First-principles data

Compound, Symmetry, System, Method, Remark, Result
orthorhombic Pt3Sb2, Ibam, "(1 1 0)-oriented surface, 11.1 Å thick film", HSE03, -, density of states within about 0.2 eV of the Fermi level 0.347 states/eV per atom
orthorhombic Zr3Ti5Au2Ag2, Imm2, -, DFT-PBEsol, -, energy of formation -0.22 eV per atom
tetragonal In2Ga3As4Sb, I-4m2, "neutral interstitial arsenic (As_i), relative to the pure elements, supercell of 30 atoms", DFT-r2SCAN, doubtful, defect formation energy 2.50 eV
hexagonal SrRh2, P63/mmc, "(10-10)-oriented surface, 4.7 Å thick film", r2SCAN+SOC, -, work function 2.49 eV
TiCo2Se3, P21/m, "sheet, 2 layers", DFT-r2SCAN, -, work function 5.04 eV
tetragonal CdZnTe2, P-4m2, "mercury replacing zinc (HgZn), sublattice concentration 1/8", DFT-HSE06, -, calculated widest gap near the Fermi level 1.590 eV; calculated gap between filled and empty levels 1.590 eV
tetragonal Cs2HfBr4ClI, I4mm, -, DFT-PBEsol, -, calculated band gap 2.68 eV
fergusonite LuNbO4, C2/c, "tin replacing lutetium (SnLu), sublattice concentration 1/4", DFT-PBEsol, -, substitution energy 6.70 eV
FrTlCl3, -, "(110)-oriented slab, thickness ~8 Å, F replacing the outermost Cl atoms", HSEsol, -, calculated band gap 3.03 eV
ScMnS2, P4/mmm, -, DFT (LDA), -, volume 15.6 Å³ per atom
trigonal Hf2CN4, P-3m1, "(11-20)-oriented surface, 3.5 Å thick film", HISS+SOC, -, ionization potential 5.77 eV
orthorhombic Pb4SnS4Se, Imm2, "(0 1 0)-oriented surface, 11.8 Å thick film", r2SCAN+rVV10+SOC, doubtful: it includes the strain energy of another functional's geometry, surface energy 0.25 J/m²
tetragonal UCuSb2, P4/nmm, "(1 0 1)-oriented surface, 7.8 Å thick film", DFT (LDA), doubtful: it includes the strain energy of another functional's geometry, surface energy 1.17 J/m²
Hf2ZrNi4Ge2Si2, Imm2, -, GAM, -, volume 14.2 Å³ per atom
HfFeGe, P4/nmm, -, DFT-HSE06, "doubtful: the average over energy may be far from the value at the Fermi level itself, and can even change the other way", density of states within about 0.4 eV of the Fermi level 0.378 states/eV per atom
In8PAs6Sb, Pmm2, -, DFT-HSE06, -, calculated widest gap near the Fermi level 0.343 eV; calculated gap between filled and empty levels 0.343 eV
cubic Hf3TiO8, P-43m, "nitrogen replacing oxygen (NO) (3-fold site), sublattice concentration 1/16", WC, doubtful: it includes the strain energy of another functional's geometry, substitution energy 5.02 eV
tetragonal Ag4Cu, P4/mmm, "(1 1 0)-oriented surface, 8.0 Å thick film", r2SCAN+rVV10, doubtful, density of states within about 0.2 eV of the Fermi level 0.261 states/eV per atom
monoclinic CuSnBiTe3, P21/m, "(0 1 0)-oriented surface, 8.5 Å thick film", DFT-r2SCAN, -, electron affinity 3.93 eV
monoclinic Ba3Si2As4, C2/c, "(0 0 1)-oriented surface, 6.5 Å thick film", DFT-HSE06, -, surface energy 0.35 J/m²
monoclinic YAgW2O8, C2/m, "neutral silver-on-tungsten antisite defect (AgW) (4-fold site), 24-atom supercell", RS-DDH, -, net spin moment of the cell 1 μB; largest spin moment on one atom 0.278 μB
BaLa2ZnO5, I4/mcm, "Pb substituting for Ba, 1 in 4", SG4, doubtful: it includes the strain energy of another functional's geometry, substitution energy 4.00 eV
tetragonal BaTiO3, -, "tungsten replacing titanium (WTi), sublattice concentration 1/8", mTASK, -, largest spin moment on one atom 0.534 μB
Au2In, Cmc21, "(100) surface, 4.4 Å film", DFT-HSE06, "doubtful: the cells may differ in a second way, such as a distortion that only some of them made, so their differences needn't come from the stated change", work function 4.32 eV
Cs3KS2, P-4m2, "Sr substituting for Cs (site 2 of 3), 1 in 12", TPSSh, -, calculated widest gap near the Fermi level 1.975 eV; net spin moment of the cell 1 μB; largest spin moment on one atom 0.010 μB
CuBSe2, Pna21, "(010) surface, 11.0 Å film", DFT-PBEsol, -, surface energy 0.31 J/m²
tetragonal Ta2RuPt, I4/mmm, "(1 0 0)-oriented surface, 8.1 Å thick film", DFT-r2SCAN, -, density of states within about 0.2 eV of the Fermi level 0.950 states/eV per atom
monoclinic MgCdZn2Se4, Cm, -, DFT-PBEsol, -, lattice constant a 7.118 Å; lattice constant b 4.112 Å; lattice constant c 13.74 Å; density 4.891 g/cm³; mean distance to the nearest neighbour 2.483 Å; mean distance from Se to its 4 nearest neighbours 2.526 Å
BaPtGa3, -, "(100)-oriented slab, thickness ≈ 11 Å", DFT-r2SCAN, -, work function 3.53 eV
Mg4PtSi2, R-3m, "(11-20) surface, 6.6 Å film", optB88-vdW, -, density of states within about 0.2 eV of the Fermi level 0.400 states/eV per atom
W4PtCuAl10, I4/mmm, "Fe substituting for Al (next to 8 Al and 4 W), 10% Fe", DFT-HSE06, -, density of states within about 0.4 eV of the Fermi level 0.267 states/eV per atom; spin polarisation near the Fermi level -23.72 %; net spin moment of the cell 5.072 μB; largest spin moment on one atom 3.406 μB
MoIr, -, "(110)-oriented slab, approx. thickness: 10 Å, orientation: {100} (parent cubic basis), substitution: Co for outermost Ir", DFT-r2SCAN, doubtful, largest spin moment on one atom 1.834 μB